Compound, Symmetry, Method, Remark, ΔHf [eV atom⁻¹]
MgGa₂Se₄ (magnesium gallium selenide), #111, PET-OMAD-S (machine-learned potential), -, -0.75
Mg2Hg2SeTe3, P-4m2, PBEsol, -, -0.49
W3Mo5, Fmmm, HSE06, -, 0.01
V₆C₃N, #146, r²SCAN, -, -0.75
AlSn3C3N, Pm, SevenNet-0 (machine-learned potential), -, 0.39
Ga₂InB₂As₅, #160, BEEF-vdW, -, 0.09
ZnCaGe, #216, PET-MAD-S 1.6 (machine-learned potential), -, -0.44
GaAlIn₂Se₆, #1, PET-OMat-S (machine-learned potential), -, -0.62
Hg₃NI₃, #6, HSE06, -, 0.06
NaLa2TaSO5, Pc, MACE-MPA-0+D3(BJ) (machine-learned potential), -, -3.02
Ba2N2Cl, C2/c, r²SCAN, -, -1.44
BaRh2Ga3, P6/mmm, PBEsol, -, -0.53
NaSrBa₂, #99, OFR2, -, 0.02
Si6CSn3Ge2, C2, r²SCAN, -, 0.26
AgRbAsCl₆, #5, HSE06, -, -0.86
InSc₂Mg, #123, HSE06, doubtful: it includes the strain energy of another functional's geometry, -0.36
Ag2MnSiS3Se, Cm, r²SCAN, -, -0.61
TiLu₂O₅, #63, r²SCAN, -, -3.64
WVCN, #31, r²SCAN, -, -0.69
Ga₅ZnSc, #123, PBEsol, -, -0.24
Be₂Rb₂Br₅Cl, #8, PBEsol, -, -1.52
Al₃Zn₂Mg, #65, OFR2, -, 0.03
LaAu2ZnGa, I-4m2, HSE06, doubtful: it includes the strain energy of another functional's geometry, -0.64
Ti₂SnTe₆, #162, r²SCAN+D3(BJ), -, -0.55
Ga₂NiRhSr, #119, PBEsol, -, -0.53
GaAl₃PAs₂Sb, #1, SevenNet-0+D3(BJ) (machine-learned potential), -, -0.35
B₃As₂Sb, #156, PBEsol, -, 0.17
ZnAuNb₄C₂, #187, LDA, doubtful: it includes the strain energy of another functional's geometry, -0.43
VTa₄CN₄, #156, MACE-MPA-0 (machine-learned potential), -, -0.87
Pb₃W₄La₂SiC₂, #107, LDA, doubtful: it includes the strain energy of another functional's geometry, 0.06
InB2P3, P3m1, HSE06, -, -0.07
ZnMgNi₃W, #139, HSE06, -, -0.07